Computed values

Formula & Space group & System & Functional & Remark & log₁₀ c$_{eq}$ (dissolved He atoms per host atom, T = 100 °C) & log₁₀ c$_{eq}$ (dissolved He atoms per host atom, T = 400 °C) & log₁₀ c$_{eq}$ (dissolved He atoms per host atom, T = 800 °C) \\
\hline
TiAl3 & I4/mmm & interstitial He, under 1 bar of He, if no compound forms & PBEsol on rescaled r2SCAN geometries & not checked against measurements & -50.4 & -30.9 & -21.8 \\
TiAlN$_2$ & I4$_1$/amd & He at an interstitial site (He$_\text{i}$), helium pressure of 1 bar, provided no compound is formed & PBEsol on rescaled r2SCAN geometries & not checked against measurements & -75.8 & -45.0 & -30.7 \\